HSEsol run on AlB2-type ScB2 (space group P6/mmm), Mn substituting for Sc, 1 in 8 finished: N(E) within ~0.4 eV of EF = 0.199 states/eV per atom, near-EF spin polarization = -16.09 %, max. atomic spin moment ms = 3.932 μB
r²SCAN run on TaNb (space group #227) finished: N(E) within ~0.4 eV of EF = 1.355 states/eV per atom
r2SCAN+SOC run on Pt12AgZn3 (space group #123), V_{Pt}[0] (site 5 of 5), 32-atom host supercell finished: N(E) within ~0.4 eV of EF = 0.742 states/eV per atom
r²SCAN run on L12 AuCu3 (space group Pm-3m), Pt substituting for Au, 1 in 8 finished: N(E) within ~0.4 eV of EF = 0.265 states/eV per atom
GGA-PBEsol run on WCr2BiO8 (space group Cmmm), neutral W-on-Cr antisite, 24-atom cell finished: N(E) within ~0.4 eV of EF = 0.250 states/eV per atom, near-EF spin polarization = -16.47 %, total spin moment per cell = 8.141 μB, max. atomic spin moment ms = 2.346 μB
HSE run on Nb2C (space group P-3m1), Cd substituting for Nb, 1 in 18 finished: N(E) within ~0.4 eV of EF = 0.271 states/eV per atom
SG4 run on Ca3Ir4Ge4 (space group #217), B_{i}[0], 33-atom host supercell finished: N(E) within ~0.4 eV of EF = 0.340 states/eV per atom
GGA-PBEsol run on HfNb2VO8 (space group Cmmm), Cl substituting for O (next to 1 Hf and 2 Nb), 1 in 16 finished: N(E) within ~0.4 eV of EF = 0.331 states/eV per atom, near-EF spin polarization = 81.88 %, total spin moment per cell = 5 μB, max. atomic spin moment ms = 1.666 μB
r2SCAN+rVV10 run on Sc3Ni4Ge2Si2 (space group #71), Si_{Ge}[0], 33-atom host supercell finished: N(E) within ~0.4 eV of EF = 0.476 states/eV per atom
r²SCAN run on Mg14MnGa (space group P-6m2), neutral Mg vacancy (next to 10 Mg and 2 Mn), 48-atom cell finished: N(E) within ~0.4 eV of EF = 0.388 states/eV per atom, near-EF spin polarization = -16.40 %, max. atomic spin moment ms = 4.428 μB
GGA-PBEsol run on MoCrC2 (space group P63/mmc), V substituting for Cr, 1 in 8 finished: N(E) within ~0.4 eV of EF = 0.586 states/eV per atom
DFT-LDA run on Ba3ScTi2O9 (space group #164), N_{i}[0], 30-atom host supercell finished: N(E) within ~0.4 eV of EF = 0.032 states/eV per atom, total spin moment per cell = 1 μB, max. atomic spin moment ms = 0.393 μB